Computed values

## orthorhombic FeLiMgO₃ in Imm2
DFT (r2SCAN) results
E_form: -2.3 eV/atom

## B2 RhTi
DFT (r2SCAN) results
remark: doubtful: the cell is unstable against strain in DFT
stiffness matrix element C11: 151.8 GPa
stiffness matrix element C12: 229.0 GPa
stiffness matrix element C44: 60.15 GPa